Simulation summary

H loss from SiH4* to give SiH3* and H* on the Si-terminated (112) facet of tetragonal-phase MoSi2 already carrying 7.3 O adatoms per nm², 1.24 nm² cell by rev-vdW-DF2 (remark: this method missed its lab check on clean surfaces' barriers; the layer has a lower arrangement that the search missed; the surface itself rearranges; counts from the reactant's rearranged layer; may include a further rebuilding of the surface) → energy of the transition state relative to the gas-phase reactant 0.40 eV
cluster of 4 W atoms on the bare TiN(100) surface, unreacted with the surface by r2SCAN+rVV10 (remark: this method missed its lab check; the program warned about an electronic state) → energy of the heaped or upright form less the flat-lying form 2.22 eV
α-germanium, defect pair of a substitutional silicon atom and the fluorine interstitial (Si_Ge–F_i), at the measured lattice, charge -1, atom: Ge with 1 Si at 2.41 Å, 3 Ge at 2.43 to 2.48 Å and 1 F at 2.74 Å, 2.4 Å from the defect by HSE06 ΔSCF on r2SCAN geometries (remark: such values missed their lab check; one k-point can split like atoms by about 0.3 eV) → core-level Ge 2p binding-energy shift (relative to the perfect crystal) -0.41 eV
amorphous phase of InGaZnO4 (270 K/ps quench), O atom (neighbours Ga at 1.79 Å (which has 4 O), Ga at 1.82 Å (4 O), In at 2.55 Å (4 O); 2.3 Å from the defect) at an O vacancy (charge 0; the missing O was bonded to 2 In and 1 Ga; nearest metals In at 1.0 Å, In at 2.2 Å, Ga at 2.9 Å, Ga at 3.4 Å and Zn at 3.7 Å) by HSE06 ΔSCF on r2SCAN geometries (remark: not checked against measurements; a learned potential made the glass; the structure isn't a minimum in HSE06) → core-level O 1s binding-energy shift (relative to its element's mean in the defect-free film) -0.12 eV
gas-phase dissociative ionization e⁻ + Hhfac → hfac + H⁺ + 2 e⁻, parent molecule: hexafluoroacetylacetone (enol), hfac: the neutral radical of the hexafluoroacetylacetonato ligand by B2GP-PLYP-D3(BJ)//ωB97X-D3(BJ) (remark: this method's mean absolute error is over its lab check's limit) → thermochemical threshold energy at 0 K 17.83 eV
amorphous-phase In2O3, O atom (bonded to 5 In; 2.94 Å from the defect) at an O vacancy holding one H (charge +1; as H on metal; the missing O was bonded to 3 In; nearest metals In at 1.9 Å, In at 2.0 Å, In at 2.9 Å, In at 3.6 Å and In at 3.7 Å) by HSE06 on r2SCAN geometries (remark: such values missed their lab check; a learned potential made the glass) → quadrupole coupling C_Q of ¹⁷O -1.57 MHz
abstraction reaction PtCl2(CO)2 + SiCl3 → PtCl(CO)2 + SiCl4 in the gas phase by ωB97M-V//ωB97X-D3(BJ) → Eckart tunneling factor at the highest transition state (100 °C) 1, Eckart tunneling factor at the highest transition state (200 °C) 1, Eckart tunneling factor at the highest transition state (300 °C) 1, Eckart tunneling factor at the highest transition state (400 °C) 1
ZrAl (space group Cmcm, No. 63), chlorine interstitial (Cl_i) by PBEsol + defect scattering theory (remark: not checked against measurements) → residual resistivity in the dilute limit (averaged over directions) 26.8 μΩ cm per at.%
alpha-quartz silicon dioxide, iridium interstitial (Ir_i), net spin 0 μB at charge -1 and 1 μB at charge -2, in a metastable form at charge -2 by r²SCAN (remark: one charge would lose its carrier to a band; such energies were too low in their lab check) → vertical photoionization energy (electron release from charge -2) 1.35 eV, vertical emission energy if radiative (hole capture at charge -2) 5.25 eV
diamond cubic Si (space group Fd-3m), Mo on Si's site, charge -1, spin 1/2, about D2d symmetry, nucleus: Si with 4 Si at 2.36 Å, 6.67 Å from the atom with the most spin, mean of 8 alike by DD-PBE0 on HSE06 geometries → net spin on the atom (in its Voronoi cell) 0.000 electrons
NH3(ads) on clean Cu(111), coverage 1.14 per nm², intact by rev-vdW-DF2 (remark: the same calculation in r2SCAN+rVV10 missed its lab check) → adsorption energy (negative if bound) -0.68 eV
SiCl2SiCl3* → SiCl3* + SiCl2* on Si-terminated NiSi2(111) by harmonic transition-state theory on RPBE//rev-vdW-DF2 (remark: further bonds break past the saddle) → log10 of the forward rate constant in s⁻¹ (200 °C) 3.4, log10 of the forward rate constant in s⁻¹ (300 °C) 5.0, log10 of the forward rate constant in s⁻¹ (400 °C) 6.2, log10 of the backward rate constant in s⁻¹ (300 °C, per site at unit coverages) 3.4
rutile TiO2 (space group P42/mnm), interstitial Mn by r2SCAN with HSE06 band edges (remark: a lower state may be missing; a charge may not be stable; a further charge may be stable) → highest stable charge 7 e
gaseous HfCp2(OMe), name: bis(cyclopentadienyl)(methoxo)hafnium by ωB97X-D3(BJ) → highest Hirshfeld spin population on one cyclopentadienyl ligand 0.13, Hirshfeld spin population on the methoxo ligand 0.01
clean molybdenum (110) surface, ordered monolayer of the phosphonic acid C12H27O3P (R-PO(OH)2 → RPO3* + H2, R = dodecyl) by r2SCAN+rVV10 on rev-vdW-DF2 geometries (remark: this kind of calculation missed its lab check) → packing density with the lowest energy per molecule (out of 3.58, 4.09 and 4.77) 3.58 molecules/nm²
nickel (111) substrate carrying an adsorbed layer of atomic silicon, 0.85 nm² cell by r2SCAN+rVV10//rev-vdW-DF2 (remark: not checked against measurements; lies above a mixture of thinner and denser layers in rev-vdW-DF2) → mean formation energy per adsorbate (4.7 per nm², against SiH4(g) and H2(g)) -0.81 eV, mean formation energy per adsorbate (7.1 per nm², against SiH4(g) and H2(g)) -0.85 eV, mean formation energy per adsorbate (9.4 per nm², against SiH4(g) and H2(g)) -0.92 eV
gas-phase reaction Al(NH2)2(NMe2) → Al(NH2)(NMe2) + NH2 by a collision-limit estimate on ωB97M-V//PBE0-D3(BJ) (remark: not checked against measurements) → log10 of an upper bound on the high-pressure rate constant in s⁻¹ (200 °C) -32.3, log10 of an upper bound on the high-pressure rate constant in s⁻¹ (300 °C) -23.5, log10 of an upper bound on the high-pressure rate constant in s⁻¹ (400 °C) -17.3
wurtzite gallium(III) nitride, copper substituting for gallium (CuGa), charge -1, 1 unpaired electron, no free-carrier scattering, averaged over directions by r2SCAN + T-matrix and Boltzmann transport (remark: this method missed its lab check on dopants that give free carriers; the defect's scattering is probably a little low; leaves out scattering by the defect's spin or reorientation) → threshold defect concentration (lowering the lattice thermal conductivity at 300 K by 10%) 1.9e+18 cm⁻³, threshold defect concentration (lowering the lattice thermal conductivity at 300 K by 50%) 3.2e+19 cm⁻³
Σ57 (445)[1-10] symmetric tilt grain boundary in CsCl-type RhAl by r²SCAN (remark: not checked against measurements; a lower structure may exist) → work of separation 3.16 J/m²
the gas-phase reaction Ge(NEtMe)4 + H2S → Ge(NEtMe)3(SH) + HNEtMe by r2SCAN-D4//PBE0-D3(BJ) (remark: not checked against measurements) → reaction enthalpy at 298 K -35.1 kJ/mol
Si-terminated HfSi(210) (lattice constants b < c < a) with adsorbed SiBrCl by r2SCAN+rVV10//rev-vdW-DF2 (remark: the same calculation in rev-vdW-DF2 missed its lab check) → formation energy (against HCl(g), SiH4(g), HBr(g) and H2(g)) -2.90 eV
aqueous complex formation ([Sr(H2O)9]^2+ + C2O4^2- = [Sr(C2O4)(H2O)6] + 3 H2O), ligand, in any protonation state: oxalate by ωB97M-V/SMD//B3LYP-D4 with no outer waters (remark: this method missed its lab check; the method's mean absolute error on like measurements is 8.1 log units) → log10 of the binding constant at 25 °C 7.8, standard Gibbs energy of reaction at 25 °C -44.4 kJ/mol
pristine Ru(0001), HfCl4 adsorbed on a full inhibitor layer of bis(dimethylamino)dimethylsilane (bound by SiMe2(NMe2)2 → SiC6H17N2* + ½ H2; 1.9 per nm²), 1.57 nm² cell by transition-state theory on rev-vdW-DF2//r2SCAN+rVV10 (remark: not checked against measurements; with estimated vibrations) → Arrhenius activation energy of molecular desorption (250 °C) 0.57 eV, log10 of the rate constant of molecular desorption in s⁻¹ (150 °C) 10.8, log10 of the rate constant of molecular desorption in s⁻¹ (250 °C) 12.1, log10 of the rate constant of molecular desorption in s⁻¹ (350 °C) 13.0
perovskite phase of CaHfO3, (110) film at -2% biaxial strain, space group Pnma, pseudocubic axes a ≤ b by PBEsol on r2SCAN+rVV10 geometries (remark: not checked against measurements) → mean Born effective charge of Ca along a 2.45 e, mean Born effective charge of Ca along b 2.45 e, mean Born effective charge of Ca along c 2.34 e, mean Born effective charge of Hf along a 5.62 e, mean Born effective charge of Hf along b 5.62 e, mean Born effective charge of Hf along c 5.57 e